Simulation summary

compound	system	theory	remark	result
OH-covered m-HfO2(-111) (terminal hydroxyls: 2.3 nm⁻², bridging hydroxyls: 2.3 nm⁻²)	reaction O-H* + MoO2Cl2 → O-MoO2Cl* + HCl at a full inhibitor layer of butanethiol (bound by BuSH + OH* → C4H9S* + H2O; 3.8 per nm²), less one molecule per cell,, 1.31 nm² cell, gas at 10 Pa	transition-state theory on optB88-vdW//r²SCAN+rVV10	not checked against measurements; from a constrained structure, not a true saddle; with estimated vibrations	Arrhenius activation energy of the reaction from the adsorbed state (400 °C) 1.02 eV; log10 of the rate constant of the reaction from the adsorbed state in s⁻¹ (400 °C) 5.3; log10 of the reaction probability per collision (400 °C) -1.9
α-cristobalite SiO2(101) surface with 4.9 NH2 groups per nm²	reaction N-H* + HfCp(NMe2)3 → N-Hf(C5H5)(NMe2)2* + HNMe2 (HfCp(NMe2)3 = (cyclopentadienyl)tris(dimethylamido)hafnium), 1.63 nm² cell, gas at 10 Pa	transition-state theory on optB88-vdW//r²SCAN+rVV10	r2SCAN+rVV10 missed its lab check on sticking probabilities; the slab has a lower form; the surface is metastable, as it has a lower form	Arrhenius activation energy of the reaction from the adsorbed state (250 °C) 0.51 eV; log10 of the rate constant of the reaction from the adsorbed state in s⁻¹ (250 °C) 5.8; log10 of the reverse rate constant in s⁻¹ (250 °C) 9.7; log10 of the reaction probability per collision (250 °C) -3.7